First-principles data

With PBEsol, we obtain for the EuFe₂Si₂ (101) surface (I4/mmm) (3.6 Å film) a specific surface energy of 2.2 J/m². With r2SCAN, we obtain for Mn3Fe3Co (R3m) (remark: not the ground state) a DOS near E_F (about ±0.2 eV) of 0.692 states/eV per atom, an electron spin polarization in an energy window around E_F of -54.61 % and a highest spin magnetic moment among all atomic sites of 3.694 Bohr magnetons. With SevenNet-0 (machine-learned potential), we obtain for Fe replacing Ni (Fe_Ni) in AlCuNiPt (Pmmm) (1 in 8) a ΔE_sub of 0.6 eV. With PBEsol, we obtain for a neutral Al-on-Ti antisite in Ti6Al2N (P-3m1) (27-atom cell) a DOS near E_F (about ±0.4 eV) of 0.934 states/eV per atom. Calculations on Al₂AsIn₄P₅ (Pmm2) with HSEsol yield a calculated largest gap near E_F of 1.565 eV and a calculated E_LUMO − E_HOMO of 1.565 eV. With HSE06, we obtain for Mg replacing Cu (Mg_Cu) in BiCs₄Cu₂Sb (Amm2) (1 in 8) (remark: doubtful: the cells may be in different spin or electronic states, so their differences needn't come from the stated change) a calculated largest gap near E_F of 1.235 eV and a calculated E_LUMO − E_HOMO of 0.000 eV. Calculations on the Sc₈Te (101̄0) surface (P6̄2m) (7.2 Å film) with r2SCAN yield a specific surface energy of 1.4 J/m². Calculations on Ba₄CaO₆Sr (C2/m) with rigid-ion Morse (force field) yield a Hill shear modulus of 34.29 GPa, a Young's modulus (Voigt–Reuss–Hill average) of 87.45 GPa, a Γ-point frequency of the computational cell's topmost phonon branch of 457.1 cm^-1, a Poisson's ratio from the Hill-averaged bulk and shear moduli of 0.275, a longitudinal sound speed in the polycrystalline material of 4.413 km/s and a shear sound speed (polycrystalline) of 2.458 km/s.